Q: What does PET-OMAD-S (machine-learned potential) give for ordered LiGaS1.5Se0.5 (space group C2, no. 5)?
A: The K_0 is 43 GPa.

Task: estimate the PET-OMat-S (machine-learned potential) result for Ag2CuRu (space group I-4m2, no. 119).
Answer: K_0 130 GPa

Q: What does DFT (PBEsol) give for SrZnSi2N4 (space group I-4, no. 82)?
A: The K_0 is 149 GPa.

Task: estimate the DFT (PBEsol) result for Sr2Nb2O7 (space group C2/m, no. 12).
Answer: K_0 83 GPa